1. the gas-phase dissociative ionization e⁻ + CuCp(OH2) → Cu(OH2)⁺ + Cp + 2 e⁻: r2SCAN-D4//ωB97X-D3(BJ) (remark: not checked against measurements) thermodynamic threshold (T = 0 K) 9.51 eV
2. Yb-doped wurtzite GaN with Yb on 25% of cation sites, σ = 0, monodomain, single SQS configuration, Ga₃₆Yb₁₂N₄₈: r2SCAN+rVV10 frozen-ion piezoelectric constant e33 -0.81 C m⁻², internal-strain part of the piezoelectric stress constant e33 2.41 C m⁻², clamped-ion elastic modulus C33 374 GPa
3. bare TiN(100), reaction MoO2Cl2 → MoO2Cl* + Cl*, 1.16 nm² cell, gas at 10 Pa: transition-state theory on rev-vdW-DF2//r2SCAN+rVV10 (remark: this method missed its lab check on sticking probabilities; the product can fall back, so it assumes a further step that takes 1 s) log10 of the net turnover frequency in s⁻¹ at 150 °C, neglecting competing reactions -6.9, log10 of the net turnover frequency in s⁻¹ at 250 °C, neglecting competing reactions -5.5, log10 of the net turnover frequency in s⁻¹ at 350 °C, neglecting competing reactions -4.6, log10 of the net turnover frequency in s⁻¹ at 450 °C, neglecting competing reactions -3.9
4. SiF₃–CH₃ + HF₂⁻(aq) (Si–C cleavage, low-k SiCOH cluster model), no further explicit waters, etchant at 1 mol/L, associative path: PBE0-D3(BJ)/SMD//B3LYP-D4 (remark: this method missed its lab check; with so few waters the separated reactants lie too high, so the etchant seems too reactive) Gibbs free energy of association of the separated reactants into the reactant complex at 25 °C 28.4 kJ mol⁻¹, G_rel of the intermediate (adduct, 25 °C, separated reactants as reference) -1.7 kJ mol⁻¹, Gibbs energy of the second transition state relative to the separated reactants (Si-F forms, Si-C breaks and H transfer, 25 °C) 109.9 kJ/mol, ΔG_PC relative to isolated reactants (T = 25 °C) -117.0 kJ mol⁻¹
5. hydroxylated anatase TiO₂(001) surface (4.7 terminal OH/nm²), N atom (in C11H24HfN3; bonded to 2 C and Hf; N-C 1.45 Å, N-Hf 2.08 Å) of reacted HfCp(NMe2)3 (turned into C11H24HfN3 (with H from the slab, on O)), adsorption density 0.78 nm⁻²: r2SCAN ΔSCF on r2SCAN+rVV10 geometries (remark: not checked against measurements; the real surface's full reconstruction is left out; other products may be lower) ΔBE(N 1s) vs. N bonded to 2 C and 1 Hf in HfCp(NMe2)3(g) -0.19 eV, ΔBE_initial(N 1s) vs. N bonded to 2 C and Hf in HfCp(NMe2)3(g) 0.66 eV, N 1s final-state shift with respect to N bonded to 2 C and Hf in the free HfCp(NMe2)3 molecule -0.85 eV
6. isolated neutral N–Sn diatomic system, lowest state found, E(AB) − E(A) − E(B): scalar-relativistic LDA (remark: not checked against measurements) E_int at R = 1.6 Å -2.667 eV, E_int at R = 1.8 Å -4.095 eV
7. scission of surface-bound SiCl₂SiCl₃ into surface-bound SiCl₃ and SiCl₂ on the Ni/Si termination of NiSi(111): r2SCAN+rVV10//rev-vdW-DF2 (remark: not checked against measurements) ΔE_rxn (species adsorbed separately) -0.90 eV
8. AlN, O in an interstitial position, charge state +1, 1 unpaired electron, free-carrier scattering neglected, directionally averaged: HSE06 (partly with r2SCAN force constants) + T-matrix and Boltzmann transport (remark: the same calculation in r2SCAN missed its lab check on dopants that give free carriers; the defect's scattering is probably a little low; leaves out scattering by the defect's spin or reorientation) lattice thermal conductivity at 300 K for a defect concentration of 1 × 10¹⁷ cm⁻³ 340 W m-1 K-1, k_L (300 K, defect conc. 1e18 cm⁻³) 335 W m-1 K-1, k_L (300 K, defect conc. 1e19 cm⁻³) 298 W m-1 K-1, κ_latt(300 K) at a defect concentration of 1×10²⁰ cm⁻³ 186 W m-1 K-1, lattice thermal conductivity κ_L (300 K, 1e21 defects/cm³) 77.6 W m-1 K-1
9. F⁻-induced Si–N bond scission in the SiCN model cluster Si(NH₂)₃-NHSi(CH₃)₃ in water, associative attack at 1 molar etchant, with 3 more water molecules included explicitly: LC-ωPBE-D3(BJ)/SMD//B3LYP-D4 (remark: this method missed its lab check; the change with temperature is unreliable; ωB97M-V's Si-N barriers are far below those from measured etch rates) log10 k (Eyring, per bond, k in s⁻¹, 80 °C, 1 M etchant) -2.0
10. gas-phase reaction [V(OiPr)4]2 → 2 V(OiPr)4: ωB97M(2)//PBE0-D3(BJ) (remark: not checked against measurements; a ground state's spin is unsure) dissociation enthalpy (T = 298 K) 109.8 kJ mol⁻¹
11. the reaction Ir(acac)3* + H* → Ir(acac)2* + Hacac* on Al/Ir-terminated IrAl(110), Hacac: acetylacetone (enol), acac: acetylacetonate: harmonic transition-state theory on rev-vdW-DF2 (remark: this method missed its lab check on barriers; the path may rise further; only an estimate, as no saddle converged) log10 of the site-normalized forward rate constant in s⁻¹ at unit coverages, 200 °C 0.5, log10 of the site-normalized forward rate constant in s⁻¹ at unit coverages, 300 °C 2.5, log10 of the site-normalized forward rate constant in s⁻¹ at unit coverages, 400 °C 3.9, log10 k_b (s⁻¹ per site, unit coverages) at 300 °C -10.8
12. 2H-MoSe₂ (monolayer, free-standing), defect: O₂_Se: rev-vdW-DF2 (remark: such values missed their lab check) acceptor ionization energy (0/-1) 1.71 eV, E_CBM - E(0/-1) -0.22 eV, ε(0/-1) − E_vac -3.82 eV
13. Mo-doped W(110) with 0.25 ML Mo substituted in the surface layer: r2SCAN+rVV10 (remark: the added element's arrangement is assumed) work function 4.9 eV
14. gas-phase dissociative ionization e⁻ + GaMe(OSiH3) → GaMe⁺ + SiH3O + 2 e⁻: r2SCAN-D4//ωB97X-D3(BJ) (remark: not checked against measurements) thermodynamic threshold (T = 0 K) 10.93 eV
15. isolated neutral Xe–Hg diatomic system, lowest state found, E(AB) − E(A) − E(B): scalar-relativistic r2SCAN (remark: not checked against measurements) E_int at R = 0.9 Å 584.4 eV, E_int at R = 1 Å 371.8 eV, E_int at R = 1.1 Å 239.2 eV, E_int at R = 1.2 Å 156.3 eV, E_int at R = 1.3 Å 103.9 eV, E_int at R = 1.4 Å 70.18 eV
16. Mo interstitial in a-Zr₂Al₂O₇, q = +3, cell-to-cell mean: HSE06 on r2SCAN geometries (remark: not checked against measurements; a learned potential made the glass; a lower path may be missing; a saddle is unconfirmed) energy barrier to migrate 10 Å from the most stable site 5.85 eV
17. baddeleyite (ZrO₂), interstitial O, charge -1, spin 1/2, about C1 symmetry, nucleus: Zr with 8 O at 2.08 to 2.33 Å, 2.11 Å from the atom with the most spin: DD-PBE0 on HSE06 geometries (remark: this charge is never the stable one; the isotropic part lacks core polarization) b(⁹¹Zr) (axial hf coupling, A∥ = a + 2b) 0.34 MHz
18. Ru(0001), with a quarter layer of O in hcp hollows (2×2), reaction MoOCl4 → MoCl4* + O*, 1.01 nm² cell: RPBE//r2SCAN+rVV10 (remark: r2SCAN+rVV10 missed its lab check on barriers; a higher saddle may lie on the way) reaction barrier from the adsorbed state 0.68 eV, apparent activation energy relative to the separated reactants -0.15 eV
19. short-circuited Rh(111)/wurtzite Al₀.₆₇Sc₀.₃₃N(0001)/Rh(111) capacitor, thickness 8 cation planes, cation-ordered alloy (zigzag chains of the less abundant cation), fcc-Rh strained in plane to the ferroelectric, atomically sharp interfaces, monodomain: RPBE on r2SCAN+rVV10 geometries (remark: not checked against measurements) internal electric field along the film normal (positive along the polarization) 0.4 MV/cm
20. beta-Si3N4 (P63/m), interstitial Fe, charge +2, spin 2, about Ci symmetry, nucleus: N with 3 Si at 1.76 to 1.78 Å and 1 Fe at 2.38 Å, 2.38 Å from the atom with the most spin, mean of 6 alike: HSE06 hybrid DFT smallest-magnitude principal value of the ¹⁴N hyperfine tensor 1.64 MHz, intermediate-magnitude principal value of the ¹⁴N hyperfine tensor 1.74 MHz, largest-magnitude principal value of the ¹⁴N hyperfine tensor 4.07 MHz, core contribution to A_iso(¹⁴N) -0.43 MHz
21. defect complex of an oxygen vacancy and an added hydrogen atom near the a-HfO₂/a-In₂O₃ heterointerface, 2.4 Å deep in a-In₂O₃, measured from interface 1: r2SCAN meta-GGA (remark: one site in one model; the passivant doesn't stay bonded at the defect; this method missed its lab check) bond length O-H (q = +3) 0.973 angstrom, O-H stretch harmonic vibrational frequency in the +3 charge state 3625 cm^-1, O-H stretching-mode wavenumber including anharmonicity, charge state +3 3434 cm^-1, harmonic O-D bond-stretching wavenumber, charge state q = +3 2639 cm^-1, anharmonic stretch wavenumber of the O-D bond, charge +3 2537 cm^-1
22. amorphous Al₂O₃ surface with an OH density of 7.2 nm⁻², Mo(CO)6 adsorbed on a full inhibitor layer of 2,2,6,6-tetramethyl-3,5-heptanedione (enol) (bound by Hthd + OH* → C11H19O2* + H2O; 1.8 per nm²), 1.11 nm² supercell: rev-vdW-DF2//r2SCAN+rVV10 (remark: not checked against measurements; one patch of a glass that a learned potential made; the slab has a lower form) energy change on adsorption of the intact molecule (negative if bound) -0.33 eV
23. RhAl (Pm-3m, No. 221), suspended (111)-oriented film, 1.8 nm in thickness,, thickness 21 atomic layers, two Al-terminated surfaces, T = 300 K, I ∥ [10-1]: RPBE on rescaled r2SCAN geometries (remark: not checked against measurements) G_ball/W 10.5 G₀/nm, conductance per unit cross-section in the ballistic limit 0.444 ×10¹⁵ S/m², ballistic conductance per unit area normalised by its bulk value 1.06, electrical conductivity normalized to the bulk value for the same constant relaxation time 0.776
24. RuTi (Pm-3m), Al on Ti's site: optB86b-vdW on r2SCAN geometries (remark: not checked against measurements) heat of solution of aluminum (references: bulk Al and bulk Ti) -0.38 eV